Simulation summary

When Ba$_{2}$CoF$_{6}$ (#139) is calculated with r2SCAN+U (remark: without LO-TO splitting), the highest-frequency Γ mode without LO–TO splitting is 479 cm-1. When Mg$_{5}$ZnO$_{6}$ (#12) is calculated with r²SCAN, the slope of ω(P) for the highest-energy phonon is 4.0 cm-1/GPa, the mode Grüneisen parameter γ of the highest optical phonon is 1.18, the minimum phonon Gruneisen parameter with a low-frequency cutoff of 50 cm-1 is 0.93 and the modulus of volume elasticity is 171 GPa. When Ba2MnTe3 (Pnma) (at 300 K) is calculated with r2SCAN+rVV10, the single-grain lattice thermal conductivity κ$_{l}$ (a axis, 100 nm grain) is 0.94 W/(m K), the lattice contribution to the thermal conductivity along b within one grain of size 100 nm is 1.5 W/(m K) and the c-axis lattice thermal conductivity of a single 100 nm grain is 0.84 W/(m K). We ran r2SCAN and r2SCAN+rVV10 on BiSbTe$_{2}$S (#160) and found that its maximum polar LO phonon wavenumber is 229 cm-1. We ran r2SCAN+U on melilite Sr$_{2}$CoSi$_{2}$O$_{7}$ (at 600 kelvin) and found that its phononic part of the thermal conductivity for heat flow along the crystallographic a axis is 1.4 W/(m K), its lattice contribution to the b-axis thermal conductivity is 1.4 W/(m K) and its c-axis phonon thermal conductivity k$_{ph}$ is 1.1 W/(m K). We ran r²SCAN on FeAl$_{3}$Si$_{2}$ (#60) (at 600 kelvin) and found that its median mean free path (MFP) of heat-conducting phonons is 17 nm, its median phonon group velocity (heat-carrying modes) is 4.4 km/s and its median heat-carrier lifetime is 3.2 ps. When CuCr$_{2}$O$_{6}$ (#2) is calculated with r2SCAN+U (remark: has imaginary modes), the most negative vibrational frequency of the lattice is -42 cm-1, the maximum phonon wavenumber is 989 cm-1 and the highest Γ-point LO phonon wavenumber is 989 cm-1. We ran r2SCAN+U on SrCo$_{3}$(P$_{2}$O$_{7}$)$_{2}$ (#14) and found that its d$_{NN}$(P–O) is 1.51 Å, its d$_{NN}$(Co–O) is 2.08 Å and its d$_{NN}$(Sr–O) is 2.57 Å.